First-principles data

- Al₀.₉₅Ta₀.₀₅O₁.₅₅ glass: r2SCAN+rVV10 (remark: a learned potential made the glass) volumetric mass density 3.540 g/cm³, modulus of elasticity in tension 157.622 GPa, cation coordination number (mean) 4.596, mean bond length 1.817 Å, formation energy per atom (E_form) -3.212 eV/atom
- Ti₀.₅₄Nb₀.₂₈Ta₀.₁₈O₂.₂₃ glass: r2SCAN+rVV10 (remark: a learned potential made the glass) volumetric mass density 4.947 g/cm³, modulus of elasticity in tension 105.242 GPa, cation coordination number (mean) 5.667, mean bond length 1.943 Å, formation energy per atom (E_form) -3.108 eV/atom
- Ge₅S₃₂Se₆₃ glass: r2SCAN+rVV10 (remark: a learned potential made the glass) density d 3.55 g/cm³
- amorphous Zr42Al23Hf18Si17 oxide: r2SCAN+rVV10 (remark: a learned potential made the glass) density d 5.31 g/cm³
- Ga₁₂Te₈₈ glass: r2SCAN+rVV10 (remark: a learned potential made the glass) density d 5.63 g/cm³
- melt-quenched amorphous (Al2O3)0.626(SiO2)0.374: r2SCAN+rVV10 (remark: a learned potential made the glass) density d 2.96 g/cm³
- Zn₀.₅₈Ga₀.₃₃In₀.₀₉O₁.₂₁ glass: r2SCAN+rVV10 (remark: a learned potential made the glass) volumetric mass density 5.547 g/cm³, modulus of elasticity in tension 91.846 GPa, cation coordination number (mean) 4.376, mean bond length 1.969 Å, formation energy per atom (E_form) -1.735 eV/atom
- Ge₈Si₂₈Te₆₄ glass: r2SCAN+rVV10 (remark: a learned potential made the glass) volumetric mass density 4.499 g/cm³, modulus of elasticity in tension 17.989 GPa, ⟨CN⟩ 2.727, mean bond length 2.558 Å, formation energy per atom (E_form) 0.031 eV/atom